Simulation summary

## ThCo2Ge2 (space group I4/mmm)
r2SCAN results
ρλ product along the least favorable axis: 16.1 ×10⁻¹⁶ Ω m²
degree of transport spin polarisation: 37 %

## Mg8Ag2Au (space group C2/m)
r2SCAN results
ρλ product along the least favorable axis: 16.1 ×10⁻¹⁶ Ω m²

## LiY3Rh2 (space group P-3m1)
r2SCAN results
ρλ product along the least favorable axis: 19.1 ×10⁻¹⁶ Ω m²

## Y2MgInC (space group P4/mmm)
r2SCAN results
ρλ product along the least favorable axis: 19.1 ×10⁻¹⁶ Ω m²

## V3(P2S6)2 (space group C2)
r²SCAN+rVV10 results
ρλ product along the least favorable axis: 415 ×10⁻¹⁶ Ω m²
degree of transport spin polarisation: 56 %

## PdAg2Zn4 (space group P2/m)
r2SCAN results
ρλ product along the least favorable axis: 11.2 ×10⁻¹⁶ Ω m²

## LaIr2P (space group Cmcm)
r2SCAN results
ρλ product along the least favorable axis: 41.6 ×10⁻¹⁶ Ω m²

## Au4ZnIn (space group Imma)
r2SCAN results
ρλ product along the least favorable axis: 12.1 ×10⁻¹⁶ Ω m²

## CrRh4CuIn2 (space group P4/mmm)
r2SCAN results
ρλ product along the least favorable axis: 22.7 ×10⁻¹⁶ Ω m²

## tetragonal antiperovskite Cr3AsN
r2SCAN results
ρλ product along the least favorable axis: 13.8 ×10⁻¹⁶ Ω m²
degree of transport spin polarisation: 3 %

## La2Pt4AlGe3 (space group P-4m2)
r2SCAN results
ρλ product along the least favorable axis: 42.8 ×10⁻¹⁶ Ω m²

## Zr4AsN2S (space group P-6m2)
r2SCAN results
ρλ product along the least favorable axis: 25.5 ×10⁻¹⁶ Ω m²

## TiRh3Zn2 (space group P4/mmm)
r2SCAN results
ρλ product along the least favorable axis: 17.5 ×10⁻¹⁶ Ω m²

## Ca3Ag4Sn4 (space group Immm)
r2SCAN results
ρλ product along the least favorable axis: 104 ×10⁻¹⁶ Ω m²

## Hf4IrCu3 (space group Pmmm)
r2SCAN results
ρλ product along the least favorable axis: 34.6 ×10⁻¹⁶ Ω m²

## LaYPS (space group R3m)
r2SCAN results
ρλ product along the least favorable axis: 18.8 ×10⁻¹⁶ Ω m²

## Ag7MgF12 (space group R-3)
r2SCAN results
ρλ product along the least favorable axis: 112 ×10⁻¹⁶ Ω m²
degree of transport spin polarisation: -100 %

## Sc2PtSb (space group Amm2)
r2SCAN results
ρλ product along the least favorable axis: 42.3 ×10⁻¹⁶ Ω m²

## ZnSc4N2S (space group P-6m2)
r2SCAN results
ρλ product along the least favorable axis: 53.5 ×10⁻¹⁶ Ω m²

## YNi2In3 (space group Cmcm)
r2SCAN results
ρλ product along the least favorable axis: 18.9 ×10⁻¹⁶ Ω m²

## La2GaSi (space group Amm2)
r2SCAN results
ρλ product along the least favorable axis: 58.6 ×10⁻¹⁶ Ω m²
degree of transport spin polarisation: 71 %

## Ti8CN4 (space group R-3m)
r2SCAN results
ρλ product along the least favorable axis: 17.3 ×10⁻¹⁶ Ω m²

## ZrTiZnIn (space group P4mm)
r2SCAN results
ρλ product along the least favorable axis: 31.1 ×10⁻¹⁶ Ω m²
degree of transport spin polarisation: -5 %

## VW2Mo5 (space group I4/mmm)
r2SCAN results
ρλ product along the least favorable axis: 7.80 ×10⁻¹⁶ Ω m²

## RuPd (space group P4/nmm)
r2SCAN results
ρλ product along the least favorable axis: 11.2 ×10⁻¹⁶ Ω m²

## Sr4RhZn3 (space group Pmm2)
r2SCAN results
ρλ product along the least favorable axis: 53.9 ×10⁻¹⁶ Ω m²

## Sr2Pt6SiB (space group R-3m)
r2SCAN results
ρλ product along the least favorable axis: 37.0 ×10⁻¹⁶ Ω m²

## Sc2Mg2Ag (space group I4/mmm)
r2SCAN results
ρλ product along the least favorable axis: 23.8 ×10⁻¹⁶ Ω m²

## NiRu3P8 (space group P2/m)
r2SCAN results
ρλ product along the least favorable axis: 66.1 ×10⁻¹⁶ Ω m²

## SrLa3Co8P8 (space group P4/mmm)
r2SCAN results
ρλ product along the least favorable axis: 30.5 ×10⁻¹⁶ Ω m²
degree of transport spin polarisation: 23 %

## Mg2Cu (space group Fddd)
r2SCAN results
ρλ product along the least favorable axis: 17.2 ×10⁻¹⁶ Ω m²

## Ti5Si2Bi (space group I4/mcm)
r2SCAN results
ρλ product along the least favorable axis: 24.8 ×10⁻¹⁶ Ω m²